Computed values

| Compound | Symmetry | System | Theory | Remark | Result |
|---|---|---|---|---|---|
| gallium zinc oxide (amorphous, 5 Ga per 1 Zn) | - | O atom (bonded to 3 Ga; 2.73 Å from the defect) (the lower in shift of 2 such) at an O vacancy with one H 2.9 Å away (charge -1; as H on metal; the missing O was bonded to 3 Ga; the metals nearest to the vacant site are Ga at 1.5 Å, Ga at 1.6 Å, Ga at 2.1 Å, Ga at 3.1 Å and Ga at 3.5 Å) | r2SCAN | not checked against measurements; a learned potential made the glass; metals trap two of the electrons; without the cell's charged background, about 0.2 eV higher per unit of positive charge; with the core hole its sign may differ | initial-state O 1s binding-energy shift (relative to its element's mean in the defect-free film) -0.15 eV; initial-state O 1s binding-energy shift (relative to the same atom without the defect) -0.17 eV |
| a shorted capacitor of tetragonal (P4mm) BaTiO3 (001) between V(001) electrodes | - | 17 cation planes thick, ending in BaO, bcc V strained to fit the film, started as one domain, polarity named as it started, planes counted from the interface that the polarization points away from | r²SCAN+rVV10 | not checked against measurements; the electrode is strained by up to 5.9%; the film split into two opposed domains, so its polarization and field are only means | out-of-plane polar cation-anion offset in cation plane 13 -0.11 Å; out-of-plane polar cation-anion offset in cation plane 14 -0.17 Å; out-of-plane polar cation-anion offset in cation plane 15 -0.18 Å; out-of-plane polar cation-anion offset in cation plane 16 -0.23 Å; out-of-plane polar cation-anion offset in cation plane 17 -0.52 Å |
| PtAl2 | Fm-3m | interstitial N next to a vacancy of Al | PBEsol | not checked against measurements; a lower pair with a displaced host atom isn't counted; only metastable, as the same atoms are lower as a pair | formation energy relative to that of N's most stable site (extreme Pt-rich limit, where a native defect costs no energy) 2.36 eV; formation energy relative to that of N's most stable site (extreme Al-rich limit, where a native defect costs no energy) 3.85 eV; formation energy relative to that of N's most stable site (chemical potentials midway between their two extremes) 2.95 eV |
| cubic ZnS | - | Ti_Zn center, charge +2, atom: S with 1 Ti at 2.29 Å and 3 Zn at 2.46 Å, 2.3 Å from the defect | HSE06 ΔSCF on r²SCAN geometries | such values missed their lab check, which had only other elements | core-level S 2p binding-energy shift (relative to the perfect crystal) 1.22 eV |
| amorphous SiO2 with 4.1 × 10¹⁴ F atoms/cm² | - | etch step (*O)SiF3 + *Si-F → *O-*Si + SiF4(g), where the two that stay were already bonded before the step (SiF4 leaving, with a neighbour's F; once the site has reacted with 1 HF), initial d(Si-F) = 1.56, 1.57, 1.57 Å and d(Si-O) = 1.61 Å at the reacting Si, 1.61 Å bond broken, cell area 1.45 nm² | r²SCAN+rVV10 | this method missed its lab check on barriers; one patch of a glass that a learned potential made; one site of one small amorphous model; the products lie above the transition state; the saddle covers only part of the step; the saddle may be that of another motion; the surface is metastable, as it has a lower form | activation barrier 2.87 eV; overall barrier (largest rise from any state to a later one, desorption included) 3.36 eV |
| amorphous In-Ga-Zn oxide (In:Ga:Zn = 1:3:2) | - | O atom (bonded to 1 In and 2 Ga; 2.90 Å from the defect) at an O vacancy (charge +2; the missing O was bonded to 1 In, 1 Ga and 2 Zn; nearest metals Ga at 1.9 Å, Zn at 2.3 Å, Zn at 2.3 Å, In at 2.8 Å and Zn at 3.4 Å) | r2SCAN | not checked against measurements; a learned potential made the glass; without the cell's charged background, about 0.2 eV higher per unit of positive charge; with the core hole its sign may differ | initial-state O 1s binding-energy shift (relative to its element's mean in the defect-free film) 0.10 eV; initial-state O 1s binding-energy shift (relative to the same atom without the defect) 0.03 eV |
| otherwise H-covered Si(110) | - | band of the symmetric Ge-H stretch of GeH3 bonded to Ge (mixed with the symmetric Ge-H stretch of GeH3 bonded to Si; one mode per cell) at the reacting site after the step Ge2H6(g) → GeH3* + GeH3* (at two bonded surface atoms (bare Si and bare Ge)), 1.3 nm² cell | PBEsol | not checked against measurements; the product may have lower forms | infrared intensity (per cell, field normal to the surface) 42 km/mol |
| V_N–H complex near the Al2SiO5/GaN(0001) interface | - | depth 0.8 Å in the GaN, N-polar (000-1) face against Al2SiO5, interface 2 | HSE06 | one site in one model; includes a wider rearrangement of the stack; its depth differs with its charge; not checked against measurements | binding energy (positive if bound) relative to interstitial H 5.1 Å into the GaN (Fermi level at the CBM of GaN) 2.28 eV |
| indium gallium oxide (amorphous, 1 In per 2 Ga) | - | Ga atom (bonded to 4 O; 3.25 Å from the defect) at interstitial H (charge -1; as H on metal; nearest metals In at 1.8 Å, Ga at 1.9 Å, Ga at 2.6 Å, In at 2.7 Å and Ga at 3.2 Å) | HSE06 on r²SCAN geometries | such values missed their lab check; a learned potential made the glass; usually not the lowest form at this charge | quadrupole coupling C_Q of ⁷¹Ga -10.2 MHz |
| SiH2Br2* → SiH2Br* + Br* on Mo(321) | - | - | RPBE//rev-vdW-DF2 | it probably has a faster way to split; the saddle is mainly another motion than the bond's breaking; further bonds break past the saddle | activation barrier from the adsorbed reactant 0.06 eV; energy of the transition state relative to the gas-phase reactant 0.03 eV |
| amorphous InGaZnO4 (cooled at 3 K/ps) | - | Zn atom (bonded to 4 O; 3.60 Å from the defect) at an O vacancy holding one H (charge -1; as H on metal; the missing O was bonded to 3 Ga; nearest metals Ga at 1.7 Å, Ga at 2.0 Å, Ga at 2.2 Å, Ga at 3.0 Å and Zn at 3.3 Å) | LAK on r²SCAN geometries | such values missed their lab check; a learned potential made the glass; metals trap two of the electrons, and in HSE06 such forms are almost never as stable as charge +1 | quadrupole coupling C_Q of ⁶⁷Zn 29.2 MHz |
| amorphous In-Ga-Zn oxide (In:Ga:Zn = 1:1:4) | - | Zn atom (bonded to 4 O at 1.99 to 2.01 Å), defect-free, quenched sample 5 | r²SCAN with semicore states | such values missed their lab check; a learned potential made the glass | quadrupole coupling C_Q of ⁶⁷Zn -16.4 MHz |
| hexagonal La2O3 | P-3m1 | vanadium (V, which isn't a vacancy) on La's site, net spin 2 μB at charge 0 and 3 μB at charge -1 | HISS | from an extrapolated curve; such values missed their lab check | relaxation energy (charge -1, from the geometry of charge 0) 1.78 eV |
| adsorbate-free wurtzite-type ZnO(10-10) | - | adsorbed product of the step InMe3 → InMe2* + Me*, adsorption density 0.75 nm⁻² | r²SCAN on r²SCAN+rVV10 geometries | the product may have lower forms | shift of the vacuum level by the adsorbate (relative to the adsorbate-free surface) -0.29 eV |
| Al(EtCp)Cl2 adsorbed on Al-terminated Ni2Al3(10-11) | - | - | RPBE//rev-vdW-DF2 | the same calculation in rev-vdW-DF2 missed its lab check | adsorption energy (negative if bound) -1.27 eV; formation energy (against Al(s), CH4(g), HCl(g) and H2(g)) 4.64 eV |
| reaction RuF5* → RuF4* + F* on Ru/Si-terminated CsCl-type RuSi(110) with 7.2 CH3 per nm² preadsorbed | - | supercell area of 0.97 nm² | harmonic transition-state theory on rev-vdW-DF2 | this method missed its lab check on clean surfaces' barriers; the surface itself rearranges; the layer rearranges into a higher form than its reference, and a lower one may exist; the saddle has no imaginary mode on a rigid slab; the saddle is mainly another motion than the bond's breaking; may be too fast, as any rise to the separated fragments isn't counted | log10 of the forward rate constant in s⁻¹ (200 °C) 7.0; log10 of the forward rate constant in s⁻¹ (300 °C) 8.2; log10 of the forward rate constant in s⁻¹ (400 °C) 9.0 |